Computed values

Crystal, Case, Functional, Remark, Result
the aqueous cleavage of the Si-H bond of SiH(SiH3)2-H (a cluster model of silicon) by two HF, "3 further explicit waters, etchant at 1 mol/L, its parts already together, associative path", r²SCAN-D4/SMD//B3LYP-D4, this method missed its lab check, Gibbs free energy barrier at 25 °C (largest rise from the reactants or any preceding minimum) 83.3 kJ/mol; base-10 logarithm of the per-bond Eyring rate in s⁻¹ at 25 °C and a pre-associated etchant concentration of 1 mol L⁻¹ -1.8
OH⁻ attack on a Si(OH)₃-OSi(OH)₃ cluster representing SiO₂ with Si–O bond rupture in aqueous medium, "3 extra explicit H2O, [etchant] = 1 M, associative alternative to the lowest pathway found", ωB97M-V/C-PCM//B3LYP-D4, this method missed its lab check, Gibbs free energy barrier at 25 °C (largest rise from the reactants or any preceding minimum) 58.2 kJ/mol
hydrolysis of the Ge-Ge bond in Ge(GeH₃)F₂-GeH₃ (a cluster model of germanium) in aqueous solution, "3 additional explicit water molecules, pure water, associative pathway, not the lowest one found", ωB97M-V/SMD//B3LYP-D4, this method missed its lab check; ωB97M-V's barriers for Ge and SiGe are far above those from measured etch rates, Gibbs free energy barrier at 25 °C (largest rise from the reactants or any preceding minimum) 148.6 kJ/mol
oxidation of the Ge–Si linkage in the SiGe model compound GeH(SiH₃)(OH)–SiH₃ with AcOOH in H2O, "extra explicit H2O: 3, etchant: 1 mol/L, reaction type: multistep oxidation", LC-ωPBE-D3(BJ)/SMD//B3LYP-D4, this method missed its lab check; ωB97M-V's barriers for Ge and SiGe are far above those from measured etch rates, Gibbs free energy barrier at 25 °C (largest rise from the reactants or any preceding minimum) 94.9 kJ/mol; log10 of the reaction rate per bond in 1/s from the Eyring equation at 25 °C with 1 M etchant -3.8